Task: estimate the ωB97M(2)//PBE0-D3(BJ) result for the gas-phase reaction CoCp(CO)2 → CoCp(CO) + CO (remark: the same calculation in ωB97M-V missed its lab check; far from the other functionals).
Answer: ΔH_298K of reaction 299.3 kJ mol⁻¹

Q: What does PW6B95-D3(BJ)//ωB97X-D3(BJ) give for the gas-phase protolysis Ni(CH2CHCH2)Cp + HCl → NiCpCl + CH3CHCH2 (remark: the same calculation in ωB97M-V missed its lab check on transition metals' reaction enthalpies)?
A: The 298 K reaction enthalpy is -78.1 kJ mol⁻¹.

Task: estimate the PBE0-D3(BJ)//ωB97X-D3(BJ) result for the gas-phase oxidative addition MoCp2 + SiH2Cl2 → Mo(SiH2Cl)Cp2Cl (remark: the same calculation in ωB97M-V missed its lab check on transition metals' reaction enthalpies).
Answer: 298 K reaction enthalpy -136.7 kJ mol⁻¹

Q: What does CCSD(T)//ωB97X-D3(BJ) give for the abstraction reaction MoCl4 + H → MoCl3 + HCl in the gas phase (remark: the same calculation in ωB97M-V missed its lab check on transition metals' reaction enthalpies)?
A: The 298 K reaction enthalpy is -107.9 kJ mol⁻¹.

Task: estimate the CCSD(T)//PBE0-D3(BJ) result for the gas-phase reaction WO2I2 + SiH4 → WO2HI + SiH3I (remark: not checked against measurements).
Answer: ΔH_298K for the reaction 61.7 kJ mol⁻¹

Q: What does ωB97M-V//ωB97X-D3(BJ) give for the gas-phase addition of BH3 to MoO2Cl2 to form MoH(O)(BH2O)Cl2 (remark: not checked against measurements)?
A: The 298 K reaction enthalpy is -85.2 kJ mol⁻¹, the Gibbs free energy change for the reaction at 100 °C and 1 bar is -36.4 kJ mol⁻¹, the Gibbs free energy change for the reaction at 200 °C and 1 bar is -22.8 kJ mol⁻¹, the Gibbs free energy change for the reaction at 300 °C and 1 bar is -9.3 kJ mol⁻¹ and the Gibbs free energy change for the reaction at 400 °C and 1 bar is 4.1 kJ mol⁻¹.

Q: What does r2SCAN-D4//ωB97X-D3(BJ) give for the abstraction reaction WF5 + H → WF4 + HF in the gas phase (remark: the same calculation in ωB97M-V missed its lab check on transition metals' reaction enthalpies; strong spin-orbit coupling is left out)?
A: The 298 K reaction enthalpy is -79.4 kJ mol⁻¹.

Task: estimate the r2SCAN-D4//ωB97X-D3(BJ) result for the gas-phase reaction HfCpCl3 + SiH(OSiH3)3 → HfHCpCl2 + SiCl(OSiH3)3 (second reactant: a molecular model of a hydride; surface modeled: silica) (remark: not checked against measurements).
Answer: 298 K reaction enthalpy 86.9 kJ mol⁻¹

Task: estimate the CCSD(T)//PBE0-D3(BJ) result for the gas-phase reaction CrO2Cl2 + NH3 → CrO2Cl(NH2) + HCl (remark: not checked against measurements; the program warned about an electronic state).
Answer: ΔH_298K for the reaction 14.1 kJ mol⁻¹

Q: What does rev-vdW-DF2//PBE0-D3(BJ) give for the gas-phase reaction SiI3CH3 → CH3 + SiI3 (remark: not checked against measurements)?
A: The ΔH_298K of reaction is 326.8 kJ mol⁻¹.

Task: estimate the CCSD(T)//ωB97X-D3(BJ) result for the ligand redistribution Si(CH3)4(g) + AlCl3(g) → SiCl(CH3)3(g) + Al(CH3)Cl2(g) (remark: not checked against measurements).
Answer: 298 K reaction enthalpy 29.0 kJ mol⁻¹

Q: What does ωB97M-V//ωB97X-D3(BJ) give for the gas-phase addition of BH3 to MoOF4 to form MoH(BH2O)F4 (remark: not checked against measurements; a species has a lower, rearranged form)?
A: The 298 K reaction enthalpy is 9.5 kJ mol⁻¹, the Gibbs free energy change for the reaction at 100 °C and 1 bar is 56.8 kJ mol⁻¹, the Gibbs free energy change for the reaction at 200 °C and 1 bar is 69.9 kJ mol⁻¹, the Gibbs free energy change for the reaction at 300 °C and 1 bar is 83.0 kJ mol⁻¹ and the Gibbs free energy change for the reaction at 400 °C and 1 bar is 95.9 kJ mol⁻¹.